Formula  Symmetry  Functional  Electronic DOS in a window of about ±0.4 eV centered on the Fermi energy [states/eV per atom]  Hill-averaged shear modulus GH [GPa]  Polycrystalline Young's modulus (Hill) [GPa]  Highest zone-center phonon frequency of the computed cell [cm⁻¹]  Ta4Nb3–Ta4Mo3 mixing energy (P6/mmm endmembers as reference) [meV per atom]  Voigt-Reuss-Hill Poisson ratio ν_VRH
orthorhombic Mo2NbTa4  Cmmm  DFT (PBEsol)  0.902  51.25  142.5  321.4  -4.666  0.390